Calculated properties

Crystal  Space group  System  Method  Remark  Density of states within about 0.4 eV of the Fermi energy [states/eV per atom]
SnScMg₂  P4/mmm  v(Sn)× defect, supercell size: 32 atoms  PBEsol  -  0.488
TiHf₆C₅N₂  Cm  v(N)× defect (next to 3 Hf and 3 Ti), supercell size: 42 atoms  HSE06  doubtful: the average over energy may be far from the value at the Fermi level itself, and can even change the other way  0.138